DFT results

Calculations on Co₄Ga [#87] (-3.6% biaxial strain in the (001) plane, other dimensions held) with PBEsol+DMFT yield a long-time d-shell moment in the paramagnet (maximum over sites) of 0.424 Bohr magnetons, a maximum instantaneous local moment of a d shell of 1.480 Bohr magnetons and a quasiparticle mass renormalization of 1.741.
Calculations on CaIrCoSi2 [F222] (F222 order) with optPBE-vdW yield a density of states within about 0.4 eV of the Fermi energy of 0.421 states/eV per atom.
Calculations on TiFe₄Ir [#216] (-2.4% uniaxial strain along [001]) with PBEsol+DMFT yield a long-time d-shell moment in the paramagnet (maximum over sites) of 1.086 Bohr magnetons, a maximum instantaneous local moment of a d shell of 2.038 Bohr magnetons and a quasiparticle mass renormalization of 2.474.
With DFT-r2SCAN, we obtain for a freestanding sheet of Mo₂S₂SeTe (+2.4% biaxial strain in its plane) (remark: doubtful) a CBM depth below vacuum of 4.75 eV.
With DFT-r2SCAN, we obtain for Pb₃SnCd₂S₆ [#164] (remark: doubtful) an electron band mass of 0.27 m_0.
With DFT-r2SCAN, we obtain for Cs₂CdF₄ [#139] (on the lattice of Cs2MnF4) a bulk modulus B of 59 GPa.
With DFT (LDA), we obtain for Zn₃CuO [#221] a density of states within about 0.2 eV of the Fermi energy of 0.253 states/eV per atom.
With DFT-r2SCAN, we obtain for Cs₂CeI₆ [#225] a ΔHf of -1.76 eV per atom.
With HISS, we obtain for AlGa₄NP₄ [#160] (-1.5% biaxial strain in the (0001) plane) a theoretical E_gap of 1.31 eV.
Calculations on Ba3Mg3In2Ga [P-62m] with PET-OMAD-S (machine-learned potential) yield a ΔHf of -0.28 eV per atom.
With rev-vdW-DF2, we obtain for NbMo2S3Se3 [Cm] a density of states within about 0.2 eV of the Fermi energy of 0.357 states/eV per atom.
With TPSS, we obtain for Pb₃Cd₃SSe₅ [#156] a directionally averaged hole effective mass (harmonic mean) of 0.443 m_0.
Calculations on Hf₂ZrCo [#36] (-0.8% uniaxial strain along [100]) with DFT-HSE06 yield a mean atomic volume of 19.4 Å³ per atom.
Calculations on Sc₄FeAl₃ [#123] (+0.8% biaxial strain in the (001) plane) with DFT-r2SCAN (remark: doubtful) yield a strain-induced change in total energy of 0.877 meV per atom.
Calculations on PtCuAl6 [P4/mmm] with DFT-PBEsol yield a ΔHf of -0.31 eV per atom.
Calculations on VRu₂WN₄ [#156] with PBEsol+DMFT yield a long-time d-shell moment in the paramagnet (maximum over sites) of 0.361 Bohr magnetons, a maximum instantaneous local moment of a d shell of 1.707 Bohr magnetons and a quasiparticle mass renormalization of 1.228.